{"formula": "monoclinic Sc2Te3", "sg": "P21/m", "xc": "HSE06 with spin–orbit coupling", "intrinsic electron or hole concentration at 300 K [cm⁻³]": 3.1e+14, "intrinsic electron or hole concentration at 600 K [cm⁻³]": 2.6e+17, "intrinsic electron or hole concentration at 900 K [cm⁻³]": 3.3e+18}
{"formula": "Ti2NiRuSb2", "sg": "I-42d", "xc": "HSE06 with spin–orbit coupling", "intrinsic electron or hole concentration at 600 K [cm⁻³]": 8.6e+16, "intrinsic electron or hole concentration at 900 K [cm⁻³]": 2.2e+18}
{"formula": "Zn3Te2Se", "sg": "Cc", "xc": "r²SCAN with spin–orbit coupling", "intrinsic electron or hole concentration at 900 K [cm⁻³]": 1.2e+15}
{"formula": "tetragonal Ti2ReB2", "sg": "P4/mbm", "xc": "HSE06 with spin–orbit coupling", "intrinsic electron or hole concentration at 300 K [cm⁻³]": 8.4e+21, "intrinsic electron or hole concentration at 600 K [cm⁻³]": 8.4e+21, "intrinsic electron or hole concentration at 900 K [cm⁻³]": 8.4e+21}
{"formula": "triclinic ZnInAlTe3Se", "sg": "P1", "xc": "r²SCAN with spin–orbit coupling", "intrinsic electron or hole concentration at 900 K [cm⁻³]": 7.5e+15}
{"formula": "tetragonal PbZrO4", "sg": "I41md", "xc": "r²SCAN with spin–orbit coupling", "intrinsic electron or hole concentration at 900 K [cm⁻³]": 1.8e+16}
{"formula": "orthorhombic TiTeSe4", "sg": "Imma", "xc": "HSE06 with spin–orbit coupling", "intrinsic electron or hole concentration at 300 K [cm⁻³]": 8e+14, "intrinsic electron or hole concentration at 600 K [cm⁻³]": 3.1e+17, "intrinsic electron or hole concentration at 900 K [cm⁻³]": 3.8e+18}
{"formula": "cubic CoAsS", "sg": "P213", "xc": "r²SCAN with spin–orbit coupling", "remark": "The undoped crystal's own electrons and holes change the coefficient by 10 μV/K or more up to 10¹⁸ per cm³ at 900 K, and the second set's often at heavier doping and lower temperature too. Those values hang on the gap, and on giving electrons and holes the same relaxation time. r2SCAN usually makes a gap too narrow. HSE06 gives these bands a gap of 1.72 eV", "intrinsic electron or hole concentration at 600 K [cm⁻³]": 1.3e+16, "intrinsic electron or hole concentration at 900 K [cm⁻³]": 9.5e+17}
{"formula": "tetragonal TaO2", "sg": "I41/a", "xc": "r²SCAN with spin–orbit coupling", "remark": "The undoped crystal's own electrons and holes change the coefficient by 10 μV/K or more up to 10¹⁹ per cm³ at 600 K and up to 10²⁰ at 900 K, and the second set's often at heavier doping and lower temperature too. Those values, of which some even have their sign reversed, hang on the gap, and on giving electrons and holes the same relaxation time. r2SCAN usually makes a gap too narrow. HSE06 gives these bands a gap of 1.32 eV; The holes are so heavy that they may hop rather than move in bands, which the calculation assumes", "intrinsic electron or hole concentration at 600 K [cm⁻³]": 1.6e+18, "intrinsic electron or hole concentration at 900 K [cm⁻³]": 2.6e+19}
{"formula": "cubic Ba2CdUO6", "sg": "Fm-3m", "xc": "r²SCAN with spin–orbit coupling", "intrinsic electron or hole concentration at 900 K [cm⁻³]": 5.5e+16}
{"formula": "Cd2BeO3", "sg": "Cmc21", "xc": "r²SCAN with spin–orbit coupling", "remark": "The undoped crystal's own electrons and holes change the coefficient by 10 μV/K or more up to 10¹⁸ per cm³ at 900 K, and the second set's often at heavier doping and lower temperature too. Those values hang on the gap, and on giving electrons and holes the same relaxation time. r2SCAN usually makes a gap too narrow. HSE06 gives these bands a gap of 2.15 eV", "intrinsic electron or hole concentration at 900 K [cm⁻³]": 7.3e+16}
{"formula": "tetragonal CuIn2PS2", "sg": "I-4m2", "xc": "HSE06 with spin–orbit coupling", "intrinsic electron or hole concentration at 600 K [cm⁻³]": 1.6e+15, "intrinsic electron or hole concentration at 900 K [cm⁻³]": 8.1e+16}
{"formula": "tetragonal Ag4TeO5", "sg": "I4/m", "xc": "HSE06 with spin–orbit coupling", "intrinsic electron or hole concentration at 600 K [cm⁻³]": 4.4e+16, "intrinsic electron or hole concentration at 900 K [cm⁻³]": 1.4e+18}
{"formula": "KCu3Se2", "sg": "C2/m", "xc": "r²SCAN with spin–orbit coupling", "remark": "The undoped crystal's own electrons and holes change the coefficient by 10 μV/K or more up to 10¹⁹ per cm³ at 600 K and up to 10²⁰ at 900 K, and the second set's often at heavier doping and lower temperature too. Those values, of which some even have their sign reversed, hang on the gap, and on giving electrons and holes the same relaxation time. r2SCAN usually makes a gap too narrow. HSE06 gives these bands a gap of 1.02 eV", "intrinsic electron or hole concentration at 300 K [cm⁻³]": 1e+16, "intrinsic electron or hole concentration at 600 K [cm⁻³]": 1.2e+18, "intrinsic electron or hole concentration at 900 K [cm⁻³]": 7.6e+18}
{"formula": "tetragonal BiOSe", "sg": "I4/mmm", "xc": "HSE06 with spin–orbit coupling", "intrinsic electron or hole concentration at 600 K [cm⁻³]": 3.5e+16, "intrinsic electron or hole concentration at 900 K [cm⁻³]": 1.1e+18}
{"formula": "trigonal MgCd2O3", "sg": "P-3m1", "xc": "r²SCAN with spin–orbit coupling", "remark": "The undoped crystal's own electrons and holes change the coefficient by 10 μV/K or more up to 10¹⁸ per cm³ at 900 K, and the second set's often at heavier doping and lower temperature too. Those values hang on the gap, and on giving electrons and holes the same relaxation time. r2SCAN usually makes a gap too narrow. HSE06 gives these bands a gap of 2.08 eV", "intrinsic electron or hole concentration at 900 K [cm⁻³]": 7.4e+16}
{"formula": "tetragonal Ag5(PO4)Te", "sg": "P4/nmm", "xc": "r²SCAN with spin–orbit coupling", "remark": "The undoped crystal's own electrons and holes change the coefficient by 10 μV/K or more up to 10¹⁹ per cm³ at 900 K, and the second set's often at heavier doping and lower temperature too. Those values hang on the gap, and on giving electrons and holes the same relaxation time. r2SCAN usually makes a gap too narrow. HSE06 gives these bands a gap of 1.37 eV", "intrinsic electron or hole concentration at 600 K [cm⁻³]": 4.1e+16, "intrinsic electron or hole concentration at 900 K [cm⁻³]": 8.5e+17}
{"formula": "rhombohedral Al8C3N4", "sg": "R-3m", "xc": "HSE06 with spin–orbit coupling", "intrinsic electron or hole concentration at 300 K [cm⁻³]": 6.3e+20, "intrinsic electron or hole concentration at 600 K [cm⁻³]": 6.3e+20, "intrinsic electron or hole concentration at 900 K [cm⁻³]": 6.6e+20}
{"formula": "monoclinic Pt2TeSe3", "sg": "C2/m", "xc": "HSE06 with spin–orbit coupling", "intrinsic electron or hole concentration at 300 K [cm⁻³]": 1.2e+17, "intrinsic electron or hole concentration at 600 K [cm⁻³]": 5.8e+18, "intrinsic electron or hole concentration at 900 K [cm⁻³]": 2.7e+19}
{"formula": "α-B", "sg": "R-3m", "xc": "r²SCAN with spin–orbit coupling", "intrinsic electron or hole concentration at 900 K [cm⁻³]": 6.1e+15}
{"formula": "monoclinic YCuMgSe3", "sg": "P21/m", "xc": "r²SCAN with spin–orbit coupling", "remark": "The undoped crystal's own electrons and holes change the coefficient by 10 μV/K or more up to 10¹⁸ per cm³ at 900 K, and the second set's often at heavier doping and lower temperature too. Those values hang on the gap, and on giving electrons and holes the same relaxation time. r2SCAN usually makes a gap too narrow. HSE06 gives these bands a gap of 1.54 eV", "intrinsic electron or hole concentration at 600 K [cm⁻³]": 6.6e+15, "intrinsic electron or hole concentration at 900 K [cm⁻³]": 2.8e+17}
{"formula": "MoO3", "sg": "Pc", "xc": "r²SCAN with spin–orbit coupling", "intrinsic electron or hole concentration at 900 K [cm⁻³]": 2.2e+16}
{"formula": "tetragonal PtS", "sg": "P42/m", "xc": "r²SCAN with spin–orbit coupling", "remark": "The undoped crystal's own electrons and holes change the coefficient by 10 μV/K or more up to 10¹⁹ per cm³ at 600 K and up to 10²⁰ at 900 K, and the second set's often at heavier doping and lower temperature too. Those values, of which some even have their sign reversed, hang on the gap, and on giving electrons and holes the same relaxation time. r2SCAN usually makes a gap too narrow. HSE06 gives these bands a gap of 1.19 eV", "intrinsic electron or hole concentration at 300 K [cm⁻³]": 1.9e+16, "intrinsic electron or hole concentration at 600 K [cm⁻³]": 3.3e+18, "intrinsic electron or hole concentration at 900 K [cm⁻³]": 2.3e+19}
{"formula": "triclinic BOS", "sg": "P1", "xc": "r²SCAN with spin–orbit coupling", "remark": "The undoped crystal's own electrons and holes change the coefficient by 10 μV/K or more up to 10¹⁸ per cm³ at 900 K, and the second set's often at heavier doping and lower temperature too. Those values hang on the gap, and on giving electrons and holes the same relaxation time. r2SCAN usually makes a gap too narrow. HSE06 gives these bands a gap of 2.17 eV", "intrinsic electron or hole concentration at 900 K [cm⁻³]": 4.9e+16}